Be₁₃Ba in P4/mbm was studied in r2SCAN, where its Wulff shape elongation equals 1, its flatness of the equilibrium crystal shape equals 1.72, its surface area fraction of the dominant form on the equilibrium crystal shape equals 32 %, its ⟨γ⟩_Wulff equals 1.27 J/m^2, its 5 nm particle formation energy equals 0.266 eV atom⁻¹ and its equilibrium crystal shape (ECS) sphericity Ψ equals 0.90.